| Formula | Symmetry | System | Theory | Result |
|---|---|---|---|---|
| CaY3Ru | C2/m, #12 | - | DFT (r2SCAN) | magnetic moment at the Ca site 0.10 μB |
| Mo2NiRu | P4/mmm, #123 | - | DFT (r2SCAN) | single-crystal elastic constant C11 364 GPa; single-crystal elastic constant C12 263 GPa; single-crystal elastic constant C13 208 GPa; single-crystal elastic constant C33 426 GPa; single-crystal elastic constant C44 165 GPa; single-crystal elastic constant C66 206 GPa |
| LaRh4Sn | F-43m, #216 | 119Sn Mössbauer spectrum | DFT (r2SCAN) | δIS (Sn, rel. to CaSnO3 or SnO2) 2.17 mm/s; quadrupole splitting (QS) at the Sn site 0.00 mm/s |
| Mg4Te3S | Pmn21 | - | hybrid DFT (HSE06) | calculated minimum direct band gap 3.35 eV; calculated band gap with SOC 3.13 eV; calculated SOC-corrected minimum direct gap 3.13 eV |